Simulation summary

We ran DFT-r2SCAN on an In atom (bonded to 5 O; 3.28 Å from the defect) at an O vacancy holding one H (charge -1; as H on metal; the missing O was bonded to 3 In; nearest metals In at 1.7 Å, In at 1.7 Å, In at 2.2 Å, Zn at 3.1 Å and Zn at 3.3 Å) in low-density a-InGaZnO₄ (ρ = 4.75 g/cm³) (remark: not checked against measurements; a learned potential made the glass; it may ionize in a larger cell; metals trap two of the electrons, and in HSE06 such forms are almost never as stable as charge +1; without the cell's charged background, about 0.2 eV higher per unit of positive charge; with the core hole its sign may differ) and found that its initial-state ΔBE(In 1s) vs. the In mean in the defect-free film is -0.03 eV and its defect-induced initial-state shift in the In 1s binding energy of the same atom is -0.26 eV.

When an In atom (bonded to 5 O; 2.74 Å from the defect) at interstitial H (charge +1; as a hydroxyl; nearest metals In at 2.5 Å, In at 2.7 Å, In at 2.7 Å, In at 2.8 Å and In at 2.9 Å) in amorphous In-Ga oxide (In:Ga = 2:1) is calculated with DFT-r2SCAN (remark: not checked against measurements; a learned potential made the glass; without the cell's charged background, about 0.2 eV higher per unit of positive charge; with the core hole its sign may differ), the initial-state ΔBE(In 1s) vs. the In mean in the defect-free film is 0.50 eV and the defect-induced initial-state shift in the In 1s binding energy of the same atom is 0.15 eV.

We ran DFT-r2SCAN on an In atom (bonded to 5 O; 3.51 Å from the defect) at interstitial H (charge -1; as H on metal; nearest metals In at 1.9 Å, In at 2.0 Å, Zn at 2.7 Å, In at 2.9 Å and In at 3.5 Å) in amorphous In-Zn oxide (In:Zn = 5:1) (remark: not checked against measurements; a learned potential made the glass; usually not the lowest form at this charge; includes a lasting rearrangement of the glass; without the cell's charged background, about 0.2 eV higher per unit of positive charge; with the core hole its sign may differ) and found that its initial-state ΔBE(In 1s) vs. the In mean in the defect-free film is -0.03 eV and its defect-induced initial-state shift in the In 1s binding energy of the same atom is -0.10 eV.

We ran DFT-r2SCAN on an In atom (bonded to 5 O; to 6 O without the defect; 2.62 Å from the defect) at an O vacancy holding one H (charge +1; as H on metal; the missing O was bonded to 4 In; nearest metals In at 2.1 Å, In at 2.2 Å, In at 2.6 Å, In at 2.6 Å and In at 3.7 Å) in amorphous InGaZnO_x (In/Ga/Zn molar ratio 3/1/1) (remark: not checked against measurements; a learned potential made the glass; without the cell's charged background, about 0.2 eV higher per unit of positive charge; with the core hole its sign may differ) and found that its initial-state ΔBE(In 1s) vs. the In mean in the defect-free film is 0.29 eV and its defect-induced initial-state shift in the In 1s binding energy of the same atom is 0.35 eV.